Simulation summary

With rVV10, we obtain for Ta2WZrSe8 (space group P3m1) a bulk modulus of 45 GPa.